With r2SCAN, we obtain for PdFeV₂ in P4/mmm a hyperbolic spectral bandwidth Δ(ħω) of 0.00 eV and a mean interband ε″ (800–2500 nm) of 60.